First-principles data

Q: What does transition-state theory on optB88-vdW//r2SCAN+rVV10 give for the reaction PhPO3H2 → C6H6O3P* + H* (by O-H scission, opening one of the surface's Si-O bonds; PhPO3H2 = phenylphosphonic acid) on methylated a-SiO2 slab modeling SiOCH, bearing 2.8 Si-CH3 groups and 1.4 OH groups per nm² (1.45 nm² cell, gas at 10 Pa) (remark: r2SCAN+rVV10 missed its lab check on sticking probabilities; a lower path may exist; one patch of a glass that a learned potential made; the slab may have a lower form; with estimated vibrations)?
A: The log10 of the rate constant of the reaction from the adsorbed state in s⁻¹ (250 °C) is -4.2.

Q: What does transition-state theory on HSE06-D3(BJ)//r2SCAN+rVV10 give for the reaction O-[C2H5]* + MoO2Cl2 → O-MoO2Cl* + [C2H5]Cl at a full inhibitor layer of iodoethane (bound by EtI + H* → C2H5* + HI; 4.5 per nm²) on OH-terminated amorphous Al2O3 (7.2 OH nm⁻²) (1.11 nm² cell, gas at 10 Pa) (remark: not checked against measurements; from a constrained structure, not a true saddle; one patch of a glass that a learned potential made; the slab has a lower form; with estimated vibrations)?
A: The log10 of the rate constant of the reaction from the adsorbed state in s⁻¹ (400 °C) is 0.0.

Task: estimate the transition-state theory on optB88-vdW//r2SCAN+rVV10 result for the reaction O-H* + Hf(MeCp)2Me(OMe) → O-Hf(MeCp)2(OMe)* + CH4 (Hf(MeCp)2Me(OMe) = methoxo(methyl)bis(methylcyclopentadienyl)hafnium) on Cu2O(100) with 5.6 bridging OH per nm² (a model of copper's native oxide) (1.43 nm² cell, gas at 10 Pa) (remark: r2SCAN+rVV10 missed its lab check on sticking probabilities; with estimated vibrations).
Answer: log10 of the rate constant of the reaction from the adsorbed state in s⁻¹ (250 °C) 3.5

Q: What does transition-state theory on optB88-vdW//r2SCAN+rVV10 give for the reaction [C6H6N]* + Hf(NMe2)4 → NMe2* + [C6H6N]Hf(NMe2)3* (Hf(NMe2)4 = tetrakis(dimethylamido)hafnium) at a full inhibitor layer of aniline (bound by aniline + OH* → C6H6N* + H2O; 2.3 per nm²) on hydroxylated monoclinic ZrO2(-111) with 4.5 bridging OH nm⁻² (1.33 nm² cell, gas at 10 Pa) (remark: not checked against measurements; from a constrained structure, not a true saddle; the top may be a constrained point on the way into the layer; with estimated vibrations)?
A: The log10 of the rate constant of the reaction from the adsorbed state in s⁻¹ (250 °C) is 2.2.

Task: estimate the transition-state theory on rev-vdW-DF2//r2SCAN+rVV10 result for the reaction Mo(NtBu)2(NMe2)2 → Mo(NtBu)2(NMe2)* + NMe2* (Mo(NtBu)2(NMe2)2 = bis(tert-butylimido)bis(dimethylamido)molybdenum) at a full inhibitor layer of ethanol (bound by EtOH → C2H5O* + ½ H2; 5.9 per nm²) on pristine Mo(110) (1.54 nm² cell, gas at 10 Pa) (remark: not checked against measurements; an unconfirmed saddle; its electronic state is in doubt; the inhibitors move aside, over an unknown barrier; with estimated vibrations).
Answer: log10 of the rate constant of the reaction from the adsorbed state in s⁻¹ (250 °C) -21.8

Q: What does transition-state theory on optB88-vdW//r2SCAN+rVV10 give for the reaction HfCp(NMe2)3 → Hf(C5H5)(NMe2)2* + NMe2* (HfCp(NMe2)3 = (cyclopentadienyl)tris(dimethylamido)hafnium) at a full inhibitor layer of pyrrole (bound by pyrrole → C4H4N* + ½ H2; 4.7 per nm²) on pristine W(110) (1.48 nm² cell, gas at 10 Pa) (remark: not checked against measurements; a structure isn't fully relaxed; from a constrained structure, not a true saddle; with estimated vibrations)?
A: The log10 of the rate constant of the reaction from the adsorbed state in s⁻¹ (250 °C) is -41.6.

Task: estimate the transition-state theory on rev-vdW-DF2//r2SCAN+rVV10 result for the reaction Ru(tmm)(CO)3 → Ru(tmm)(CO)2* + CO (Ru(tmm)(CO)3 = tricarbonyl(trimethylenemethane)ruthenium) at a full inhibitor layer of benzenethiol (bound by PhSH + NH2* → C6H5S* + NH3; 3.4 per nm²), less one molecule per cell, on amorphous Si3N4 with 4.3 NH2 and 4.3 NH per nm² (1.16 nm² cell, gas at 10 Pa) (remark: not checked against measurements; an unconfirmed saddle; its edge-sharing tetrahedra may be unusually reactive; one patch of a glass that a learned potential made; the slab has a lower form; with estimated vibrations).
Answer: log10 of the rate constant of the reaction from the adsorbed state in s⁻¹ (250 °C) -7.1

Task: estimate the transition-state theory on optB88-vdW//r2SCAN+rVV10 result for the reaction O-[C3H9Si]* + Hf(OtBu)4 → O-Hf(OtBu)3* + [C3H9Si]OtBu (Hf(OtBu)4 = tetrakis(tert-butoxo)hafnium) at a full inhibitor layer of (dimethylamino)trimethylsilane (bound by SiMe3(NMe2) + H* → SiC3H9* + C2H7N; 2.5 per nm²), less one molecule per cell, on OH-terminated amorphous HfO2 (6.7 OH nm⁻²) (1.19 nm² cell, gas at 10 Pa) (remark: not checked against measurements; an unconfirmed saddle; crowded by its periodic images; one patch of a glass that a learned potential made; with estimated vibrations).
Answer: log10 of the rate constant of the reaction from the adsorbed state in s⁻¹ (250 °C) -10.0

Q: What does transition-state theory on rev-vdW-DF2//r2SCAN+rVV10 give for the reaction O-H* + Ru(tmm)(CO)3 → O-Ru(CO)3(tmm·H)* (Ru(tmm)(CO)3 = tricarbonyl(trimethylenemethane)ruthenium) on (0001)-oriented 4H-SiC whose topmost Si atoms each carry one OH (0.98 nm² cell, gas at 10 Pa) (remark: this method missed its lab check on sticking probabilities; on the hexagonally stacked one of this polytype's two terraces; with estimated vibrations)?
A: The log10 of the rate constant of the reaction from the adsorbed state in s⁻¹ (250 °C) is -5.3.

Task: estimate the transition-state theory on optB88-vdW//r2SCAN+rVV10 result for the reaction [C2H3O2]* + Ti(NMe2)4 → NMe2* + [C2H3O2]Ti(NMe2)3* (Ti(NMe2)4 = tetrakis(dimethylamido)titanium) at a full inhibitor layer of acetic acid (bound by AcOH → C2H3O2* + ½ H2; 7.6 per nm²) on bare Ru(0001) (1.57 nm² cell, gas at 10 Pa) (remark: not checked against measurements; a surface atom is drawn up, over an unknown barrier; from a constrained structure, not a true saddle; its electronic state is in doubt; with estimated vibrations).
Answer: log10 of the rate constant of the reaction from the adsorbed state in s⁻¹ (250 °C) -47.4

Q: What does transition-state theory on HSE06-D3(BJ)//r2SCAN+rVV10 give for the reaction O-[C5H13O2Si]* + HfCl4 → O-HfCl3* + [C5H13O2Si]Cl at a full inhibitor layer of trimethoxy(propyl)silane (bound by Si(nPr)(OMe)3 + H* → SiC5H13O2* + CH4O; 1.6 per nm²), less one molecule per cell, on OH-terminated amorphous Ta2O5 (4.7 OH nm⁻²) (1.27 nm² cell, gas at 10 Pa) (remark: not checked against measurements; one patch of a glass that a learned potential made; the slab has a lower form; with estimated vibrations)?
A: The log10 of the rate constant of the reaction from the adsorbed state in s⁻¹ (250 °C) is -11.3.

Task: estimate the transition-state theory on HSE06-D3(BJ)//r2SCAN+rVV10 result for the reaction Si-H* + Ru(PhEt)(Et-chd) → Si-Ru(Et-chd)(PhEt·H)* (Ru(PhEt)(Et-chd) = (1-ethyl-1,4-cyclohexadiene)(ethylbenzene)ruthenium) on H-passivated Si(100)-2×1 with each dimer atom bonded to one H (1.18 nm² cell, gas at 10 Pa) (remark: r2SCAN+rVV10 missed its lab check on sticking probabilities; a higher saddle may lie on the way; a lower path may exist; crowded by its periodic images; with estimated vibrations).
Answer: log10 of the rate constant of the reaction from the adsorbed state in s⁻¹ (250 °C) 0.5

Q: What does transition-state theory on HSE06-D3(BJ)//r2SCAN+rVV10 give for the reaction Ge-H* + HfCl4 → Ge-HfCl3* + HCl on Si0.5Ge0.5(100)-(2×1), with one H on each dimer atom (1.22 nm² cell, gas at 10 Pa) (remark: r2SCAN+rVV10 missed its lab check on sticking probabilities; one random arrangement of the alloy; with estimated vibrations)?
A: The log10 of the rate constant of the reaction from the adsorbed state in s⁻¹ (250 °C) is -0.3.

Q: What does transition-state theory on rev-vdW-DF2//r2SCAN+rVV10 give for the reaction [C4H9S]* + Hf(NMe2)4 → NMe2* + [C4H9S]Hf(NMe2)3* (Hf(NMe2)4 = tetrakis(dimethylamido)hafnium) at a full inhibitor layer of diethyl sulfide (bound by Et2S → C4H9S* + ½ H2; 2.7 per nm²) on pristine Cu(111) (1.48 nm² cell, gas at 10 Pa) (remark: not checked against measurements; with estimated vibrations)?
A: The log10 of the rate constant of the reaction from the adsorbed state in s⁻¹ (250 °C) is -10.4.

Q: What does transition-state theory on HSE06-D3(BJ)//r2SCAN+rVV10 give for the reaction MoOCl3* + H2 → MoHCl3(OH)* on AlN(0001) with 0.75 ML NH2 and 0.25 ML NH3 on the surface Al atoms, after the reaction N-H* + MoOCl4 → N-MoOCl3* + HCl (1.00 nm² cell, gas at 10 Pa) (remark: not checked against measurements; the polar slab has an unscreened field; the precursor's own reaction is doubtful; the reference surface relaxed to a lower form; with estimated vibrations)?
A: The log10 of the rate constant of the reaction from the adsorbed state in s⁻¹ (250 °C) is -10.3.

Task: estimate the transition-state theory on rev-vdW-DF2//r2SCAN+rVV10 result for the reaction [C4H9S]* + Hf(NMe2)4 → NMe2* + [C4H9S]Hf(NMe2)3 (Hf(NMe2)4 = tetrakis(dimethylamido)hafnium) at a full inhibitor layer of butanethiol (bound by BuSH → C4H9S* + ½ H2; 6.1 per nm²) on bare Co(0001) (1.47 nm² cell, gas at 10 Pa) (remark: not checked against measurements; a surface atom is drawn up, over an unknown barrier; an inhibitor lifts off the surface, over an unknown barrier; from a constrained structure, not a true saddle; with estimated vibrations).
Answer: log10 of the rate constant of the reaction from the adsorbed state in s⁻¹ (250 °C) -36.1

Task: estimate the transition-state theory on optB88-vdW//r2SCAN+rVV10 result for the reaction O-[C3H9Si]* + MoCl5 → O-MoCl4* + [C3H9Si]Cl at a full inhibitor layer of (dimethylamino)trimethylsilane (bound by SiMe3(NMe2) + H* → SiC3H9* + C2H7N; 2.5 per nm²), less one molecule per cell, on amorphous Si2N2O with 1.7 NH2, 3.4 OH and 3.4 NH per nm² (1.18 nm² cell, gas at 10 Pa) (remark: not checked against measurements; its edge-sharing tetrahedra may be unusually reactive; one patch of a glass that a learned potential made; the slab has a lower form; with estimated vibrations).
Answer: log10 of the rate constant of the reaction from the adsorbed state in s⁻¹ (400 °C) -7.2

Task: estimate the transition-state theory on optB88-vdW//r2SCAN+rVV10 result for the reaction O-H* + MoCl5 → O-MoCl4* + HCl at a full inhibitor layer of ethanol (bound by EtOH + OH* → C2H5O* + H2O; 3.4 per nm²) on Mo native oxide, modeled as a-MoO3 with 4.1 OH/nm² (1.46 nm² cell, gas at 10 Pa) (remark: not checked against measurements; from a constrained structure, not a true saddle; one patch of a glass that a learned potential made; the products lie above the transition state; with estimated vibrations).
Answer: log10 of the rate constant of the reaction from the adsorbed state in s⁻¹ (400 °C) 6.4

Task: estimate the transition-state theory on optB88-vdW//r2SCAN+rVV10 result for the reaction [CH3O]* + RuCp2 → C5H5* + [CH3O]Ru(C5H5)* (RuCp2 = bis(cyclopentadienyl)ruthenium) at a full inhibitor layer of trimethoxy(propyl)silane (bound by Si(nPr)(OMe)3 → SiC5H13O2* + CH3O*; 1.7 per nm²), less one molecule per cell, on bare TiN(100) (1.78 nm² cell, gas at 10 Pa) (remark: not checked against measurements; from a constrained structure, not a true saddle; the constraint may raise the top; with estimated vibrations).
Answer: log10 of the rate constant of the reaction from the adsorbed state in s⁻¹ (250 °C) -21.6

Task: estimate the transition-state theory on optB88-vdW//r2SCAN+rVV10 result for the reaction O-H* + MoO2Cl2 → O-MoO2Cl* + HCl at a full inhibitor layer of aniline (bound by aniline + OH* → C6H6N* + H2O; 2.7 per nm²), less one molecule per cell, on OH-terminated amorphous TiO2 (4.1 OH nm⁻²) (1.46 nm² cell, gas at 10 Pa) (remark: not checked against measurements; one patch of a glass that a learned potential made; with estimated vibrations).
Answer: log10 of the rate constant of the reaction from the adsorbed state in s⁻¹ (400 °C) 6.3